First-principles data

tetragonal Y2MgAu3Al4 (P-4m2) / r²SCAN / EFG Vzz (Y): 5.20 ×10²¹ V/m² / quadrupole asymmetry parameter for yttrium: 0.35 / EFG Vzz (Mg): -0.81 ×10²¹ V/m² / quadrupole asymmetry parameter for magnesium: 0.00 / Mg quadrupolar coupling magnitude: 3.92 MHz / highest Mg NQR frequency: 1.18 MHz
orthorhombic HgBePO4 (Pna21) / r²SCAN / EFG Vzz (Be): 0.10 ×10²¹ V/m² / quadrupole asymmetry parameter for beryllium: 0.31 / Be quadrupolar coupling magnitude: 0.126 MHz / highest Be NQR frequency: 0.064 MHz / EFG Vzz (P): 0.99 ×10²¹ V/m² / quadrupole asymmetry parameter for phosphorus: 0.43
Sc6NiP2 (P-62m) / r²SCAN / EFG Vzz (Ni): 5.53 ×10²¹ V/m² / quadrupole asymmetry parameter for nickel: 0.00 / Ni quadrupolar coupling magnitude: 21.7 MHz / highest Ni NQR frequency: 10.8 MHz / EFG Vzz (P): -0.22 ×10²¹ V/m² / quadrupole asymmetry parameter for phosphorus: 0.00
monoclinic TlAgScCl5 (C2/c) / r2SCAN+rVV10 / EFG Vzz (Tl): 8.61 ×10²¹ V/m² / quadrupole asymmetry parameter for thallium: 0.79 / EFG Vzz (Ag): -6.10 ×10²¹ V/m² / quadrupole asymmetry parameter for silver: 0.71 / EFG Vzz (Sc): 2.10 ×10²¹ V/m² / quadrupole asymmetry parameter for scandium: 0.96
tetragonal Co3NiAl4 (P4/mmm) / r²SCAN / EFG Vzz (Ni): -0.39 ×10²¹ V/m² / quadrupole asymmetry parameter for nickel: 0.26 / Ni quadrupolar coupling magnitude: 1.52 MHz / highest Ni NQR frequency: 0.770 MHz
tetragonal copper(I) gallium oxide (CuGaO2) (I-42d) / r²SCAN / EFG Vzz (Cu): 1.52 ×10²¹ V/m² / quadrupole asymmetry parameter for copper: 0.00 / Cu quadrupolar coupling magnitude: 8.07 MHz / highest Cu NQR frequency: 4.03 MHz / EFG Vzz (Ga): -1.33 ×10²¹ V/m² / quadrupole asymmetry parameter for gallium: 0.00
monoclinic C14H42CdN4O16 (C2) / r2SCAN+rVV10 / EFG Vzz (Cd): -7.11 ×10²¹ V/m² / quadrupole asymmetry parameter for cadmium: 0.47
orthorhombic La2MgAl2 (Cmmm) / r²SCAN / EFG Vzz (La): 5.17 ×10²¹ V/m² / quadrupole asymmetry parameter for lanthanum: 0.09 / La quadrupolar coupling magnitude: 25.7 MHz / highest La NQR frequency: 5.51 MHz / EFG Vzz (Mg): -0.44 ×10²¹ V/m² / quadrupole asymmetry parameter for magnesium: 0.61
Cu2O(SeO4) (C2/m) / r2SCAN+U / EFG Vzz (Se): 2.89 ×10²¹ V/m² / quadrupole asymmetry parameter for selenium: 1
trigonal BiNiIO6 (P-31c) / r²SCAN / EFG Vzz (O): 13.8 ×10²¹ V/m² / quadrupole asymmetry parameter for oxygen: 0.57 / O quadrupolar coupling magnitude: 8.56 MHz / highest O NQR frequency: 2.43 MHz
LaRhTe (P3m1) / r²SCAN / EFG Vzz (Te): -16.6 ×10²¹ V/m² / quadrupole asymmetry parameter for tellurium: 0.00
triclinic C22H24Cd2N6O14 (P-1) / r2SCAN+rVV10 / EFG Vzz (Cd): -6.23 ×10²¹ V/m² / quadrupole asymmetry parameter for cadmium: 0.12
trigonal RbNaUCl6 (P-31c) / r2SCAN+U / EFG Vzz (Rb): -0.87 ×10²¹ V/m² / quadrupole asymmetry parameter for rubidium: 0.00 / Rb quadrupolar coupling magnitude: 2.82 MHz / highest Rb NQR frequency: 1.41 MHz / EFG Vzz (Na): 0.085 ×10²¹ V/m² / quadrupole asymmetry parameter for sodium: 0.00
tetragonal TiRhIn5 (P4/mmm) / r²SCAN / EFG Vzz (Ti): -1.43 ×10²¹ V/m² / quadrupole asymmetry parameter for titanium: 0.00 / Ti quadrupolar coupling magnitude: 8.55 MHz / highest Ti NQR frequency: 1.83 MHz / EFG Vzz (Rh): 0.63 ×10²¹ V/m² / quadrupole asymmetry parameter for rhodium: 0.00
triclinic C12H16Cd5Cl2N28O2 (P-1) / r2SCAN+rVV10 / EFG Vzz (O): -19.1 ×10²¹ V/m² / quadrupole asymmetry parameter for oxygen: 0.82 / O quadrupolar coupling magnitude: 11.8 MHz / highest O NQR frequency: 3.22 MHz / EFG Vzz (Cl): -7.42 ×10²¹ V/m² / quadrupole asymmetry parameter for chlorine: 0.24
tetragonal cesium tetraperoxotantalate(V) (Cs3Ta(O2)4) (I-42m) / r²SCAN / EFG Vzz (Ta): -26.0 ×10²¹ V/m² / quadrupole asymmetry parameter for tantalum: 0.00 / Ta quadrupolar coupling magnitude: 1995 MHz / highest Ta NQR frequency: 427 MHz
orthorhombic Ca3LaAu2 (Pmc21) / r²SCAN / EFG Vzz (La): 7.81 ×10²¹ V/m² / quadrupole asymmetry parameter for lanthanum: 0.37 / La quadrupolar coupling magnitude: 38.9 MHz / highest La NQR frequency: 8.22 MHz
tetragonal potassium monogermanide (KGe) (I41/acd) / r²SCAN / EFG Vzz (Ge): -3.04 ×10²¹ V/m² / quadrupole asymmetry parameter for germanium: 0.70 / Ge quadrupolar coupling magnitude: 14.4 MHz / highest Ge NQR frequency: 2.30 MHz
orthorhombic CaY2Se4 (Pnma) / r2SCAN+rVV10 / EFG Vzz (Ca): -0.70 ×10²¹ V/m² / quadrupole asymmetry parameter for calcium: 0.89 / Ca quadrupolar coupling magnitude: 0.690 MHz / highest Ca NQR frequency: 0.135 MHz
triclinic CoMn2Ti3(PO4)6 (P1) / r2SCAN+U / EFG Vzz (Co): 9.99 ×10²¹ V/m² / quadrupole asymmetry parameter for cobalt: 0.30 / Co quadrupolar coupling magnitude: 101 MHz / highest Co NQR frequency: 21.5 MHz
monoclinic Na2AsS3 (C2/m) / r²SCAN / EFG Vzz (As): 0.67 ×10²¹ V/m² / quadrupole asymmetry parameter for arsenic: 0.98 / As quadrupolar coupling magnitude: 5.02 MHz / highest As NQR frequency: 2.88 MHz
triclinic KAs2Se4 (P-1) / r2SCAN+rVV10 / EFG Vzz (K): -1.45 ×10²¹ V/m² / quadrupole asymmetry parameter for potassium: 0.65 / K quadrupolar coupling magnitude: 2.11 MHz / highest K NQR frequency: 1.13 MHz
orthorhombic Ag5BiS4 (Immm) / r²SCAN / EFG Vzz (Bi): 2.86 ×10²¹ V/m² / quadrupole asymmetry parameter for bismuth: 0.49 / Bi quadrupolar coupling magnitude: 29.2 MHz / highest Bi NQR frequency: 4.77 MHz
hexagonal SrMg2Cu9 (P63/mmc) / r²SCAN / EFG Vzz (Sr): 2.75 ×10²¹ V/m² / quadrupole asymmetry parameter for strontium: 0.00 / Sr quadrupolar coupling magnitude: 20.3 MHz / highest Sr NQR frequency: 3.38 MHz / EFG Vzz (Mg): 0.09 ×10²¹ V/m² / quadrupole asymmetry parameter for magnesium: 0.00
rhombohedral Cs2SnNb6Cl18 (R-3) / r2SCAN+rVV10 / EFG Vzz (Nb): -8.32 ×10²¹ V/m² / quadrupole asymmetry parameter for niobium: 0.01 / Nb quadrupolar coupling magnitude: 64.4 MHz / highest Nb NQR frequency: 10.7 MHz
AcInPuO6 (P-31c) / r2SCAN+U / EFG Vzz (In): 3.03 ×10²¹ V/m² / quadrupole asymmetry parameter for indium: 0.00 / In quadrupolar coupling magnitude: 56.5 MHz / highest In NQR frequency: 9.41 MHz / EFG Vzz (Ac): -15.5 ×10²¹ V/m² / quadrupole asymmetry parameter for actinium: 0.00
monoclinic KVHSe2O7 (P21/m) / r2SCAN+U / EFG Vzz (Se): -34.9 ×10²¹ V/m² / quadrupole asymmetry parameter for selenium: 0.02
tetragonal K4NaCuO2Se (P4/mmm) / r2SCAN+rVV10 / EFG Vzz (O): 6.45 ×10²¹ V/m² / quadrupole asymmetry parameter for oxygen: 0.00 / O quadrupolar coupling magnitude: 3.99 MHz / highest O NQR frequency: 1.20 MHz / EFG Vzz (Se): -2.19 ×10²¹ V/m² / quadrupole asymmetry parameter for selenium: 0.00
orthorhombic BaSr2As6 (Cmmm) / r2SCAN+rVV10 / EFG Vzz (Ba): 5.76 ×10²¹ V/m² / quadrupole asymmetry parameter for barium: 0.28 / Ba quadrupolar coupling magnitude: 32.9 MHz / highest Ba NQR frequency: 16.6 MHz / EFG Vzz (Sr): 3.34 ×10²¹ V/m² / quadrupole asymmetry parameter for strontium: 0.38
hexagonal Sr2YZn6 (P6/mmm) / r²SCAN / EFG Vzz (Sr): -1.43 ×10²¹ V/m² / quadrupole asymmetry parameter for strontium: 0.00 / Sr quadrupolar coupling magnitude: 10.6 MHz / highest Sr NQR frequency: 1.76 MHz / EFG Vzz (Y): -3.19 ×10²¹ V/m² / quadrupole asymmetry parameter for yttrium: 0.00
tetragonal Ta2Nb2Rh (I4/mmm) / r²SCAN / EFG Vzz (Ta): 2.97 ×10²¹ V/m² / quadrupole asymmetry parameter for tantalum: 0.00 / Ta quadrupolar coupling magnitude: 227 MHz / highest Ta NQR frequency: 48.7 MHz / EFG Vzz (Nb): 4.36 ×10²¹ V/m² / quadrupole asymmetry parameter for niobium: 0.00
monoclinic C8H5F2N3S (P21/c) / r2SCAN+rVV10 / EFG Vzz (S): 16.4 ×10²¹ V/m² / quadrupole asymmetry parameter for sulfur: 0.87 / S quadrupolar coupling magnitude: 27.6 MHz / highest S NQR frequency: 15.4 MHz